Simulation summary

[r²SCAN0] Ba26YO26N (#164): density = 6.05 g/cm³, energy above competing phases = 27 meV/atom
[r²SCAN] RuO4 (ruthenium tetroxide) (#15): density = 3.50 g/cm³, energy above competing phases = 55 meV/atom, cohesive energy = 4.21 eV/atom; vs observed: density 3.29 g/cm³ (monoclinic, relative density)
[r²SCAN] Mg5Co2Ti7N14 (C2/m): density = 4.74 g/cm³, energy above competing phases = 37 meV/atom, cohesive energy = 5.57 eV/atom
[r²SCAN] KMn3Sb4 (#164): density = 5.59 g/cm³, energy above competing phases = 42 meV/atom, cohesive energy = 2.87 eV/atom, states at Fermi level = 0.20 per eV per atom
[r²SCAN] Ca2ScO3 (Immm): density = 3.79 g/cm³, energy above competing phases = 92 meV/atom, cohesive energy = 5.92 eV/atom, states at Fermi level = 0.28 per eV per atom
[r²SCAN] Sr4TiO6 (#167): density = 5.04 g/cm³, energy above competing phases = 60 meV/atom, cohesive energy = 5.78 eV/atom
[r²SCAN+rVV10] CsCu2ZnGe (#129): density = 6.32 g/cm³, energy above competing phases = 164 meV/atom, cohesive energy = 2.98 eV/atom, states at Fermi level = 0.53 per eV per atom
[r²SCAN] MgZn5Ti12O30 (#1): density = 4.24 g/cm³, energy above competing phases = 26 meV/atom, cohesive energy = 6.09 eV/atom
[r²SCAN+rVV10] Zr2Ga5Te2 (#139): density = 7.10 g/cm³, energy above competing phases = 56 meV/atom, cohesive energy = 4.12 eV/atom, states at Fermi level = 0.23 per eV per atom
[r²SCAN] LaFe2Si2 (#139): density = 5.94 g/cm³, energy above competing phases = 26 meV/atom, cohesive energy = 5.00 eV/atom, states at Fermi level = 0.53 per eV per atom
[r²SCAN+U+rVV10] Ni2TiRe2TeO14 (#146): density = 5.54 g/cm³, energy above competing phases = 57 meV/atom
[r²SCAN] Pt5Al2 (#72): density = 16.26 g/cm³, energy above competing phases = 95 meV/atom, cohesive energy = 5.80 eV/atom, states at Fermi level = 0.44 per eV per atom